{"formula": "Sc6SeO12", "sg": "R-3", "xc": "r²SCAN", "shear modulus [GPa]": 87, "Young's modulus [GPa]": 225}
{"formula": "AgGe₂Ti", "sg": "P1̄", "xc": "r²SCAN", "volume [Å³/atom]": 16.4}
{"formula": "FeMgO₁₂Si₄Sr₂", "sg": "I4", "xc": "r²SCAN", "formation energy [eV/atom]": -2.92}
{"formula": "silver selenogallate (AgGaSe₂)", "sg": "P4̄m2", "observed": "AgGaSe2 (I-42d): cohesive energy 3.651 eV per atom (mass spectrometry); AgGaSe2 (chalcopyrite, I-42d): density 5.84 g/cm³ (X-ray)", "xc": "r²SCAN+rVV10", "density [g/cm³]": 5.70, "energy above competing phases [meV/atom]": 35, "cohesive energy [eV/atom]": 3.38}
{"formula": "Si2O3Cl2", "sg": "R-3", "case": "carriers: electrons", "xc": "HSE06 with spin-orbit coupling where it matters, over all directions", "mean electron effective mass [m_e]": 0.51}
{"formula": "Al₂B₂BaO₇", "sg": "Cmcm", "xc": "r²SCAN", "net magnetic moment [μB/atom]": 0.00}
{"formula": "scheelite-type strontium tungsten oxide", "xc": "DD-r²SCANH with spin-orbit coupling", "calculated band gap [eV]": 7.50}
{"formula": "cubic SrSnO3", "sg": "Pm-3m", "case": "(100) surface", "xc": "r²SCAN", "surface energy [J/m2]": 1.26}
{"formula": "AgTaTeO6", "sg": "P2/c", "xc": "r²SCAN", "density [g/cm³]": 6.89, "cohesive energy [eV/atom]": 5.00}
{"formula": "NbOs₂Ta₂", "sg": "I4/mmm", "case": "(105)-oriented surface", "xc": "r²SCAN", "work function [eV]": 4.55}
{"formula": "Al₉Co₃Sc₂", "sg": "C2/c", "xc": "r²SCAN", "density [g/cm³]": 4.13, "energy above competing phases [meV/atom]": -32, "cohesive energy [eV/atom]": 4.43, "states at Fermi level [per eV per atom]": 0.42}
{"formula": "B₂GaMo₂", "sg": "I4̄m2", "xc": "r²SCAN", "volume [Å³/atom]": 11.1}
{"formula": "divanadium pentoxide (V₂O₅)", "sg": "P4/n", "case": "v(O)⁰ center, O-rich growth conditions", "xc": "r²SCAN+U", "formation energy [eV]": 2.08}
{"formula": "La₅Nd₃O₁₂", "sg": "I2₁3", "xc": "HSE", "density [g/cm³]": 6.14, "energy above competing phases [meV/atom]": 0}
{"formula": "Ir₁₁La₄", "sg": "P3̄m1", "case": "(101̄0)-oriented surface", "xc": "r²SCAN+rVV10", "surface energy [J/m2]": 2.19}
{"formula": "Y5Ni8Rh4", "sg": "I-4m2", "xc": "GGA-PBEsol", "calculated band gap [eV]": 0.00}